* YAlGa in No. 187: r²SCAN+D3(BJ)-ATM volume 20.2 Å^3/atom
* Mo3AsP2 in No. 187: PET-OMat-S (machine-learned potential) volume 15.1 Å^3/atom
* NaScS2 in No. 160: DFT-PBEsol volume 20.0 Å^3/atom
* hexagonal MnCoGe in P63/mmc, +3% uniaxial strain along [11-20]: vdW-DF-cx volume 11.9 Å^3/atom
* Ta2VMo2 in R-3m: BLYP volume 16.9 Å^3/atom
* CuBC4N4 in No. 215: ωB97X (remark: doubtful: the cell isn't fully relaxed) volume 16.4 Å^3/atom
* Sc2AgGa3 in Pmm2, at 8 GPa: PET-OMat-S (machine-learned potential) volume 17.0 Å^3/atom
* InGaAl3Sb5 in No. 44: DFT-r2SCAN volume 30.4 Å^3/atom
* Sr2CdBi2 in Cmc21: DFT-r2SCAN volume 35.7 Å^3/atom
* NaCa4B3N6 in No. 229: LAK volume 13.6 Å^3/atom
* LiGaSeS in No. 24: vdW-DF3-opt2 volume 21.5 Å^3/atom
* Mo3C2 in C2/m: DFT-PBEsol volume 11.4 Å^3/atom
* RbHgAlF6 in P312: DFT-r2SCAN volume 17.5 Å^3/atom
* LiLuSTe in No. 156: MACE-MPA-0 (machine-learned potential) volume 26.1 Å^3/atom
* Ge2C in No. 119: DFT-PBEsol volume 15.0 Å^3/atom
* Zn3S2Te in No. 119, +1.2% biaxial strain in the (001) plane: DFT-r2SCAN volume 22.5 Å^3/atom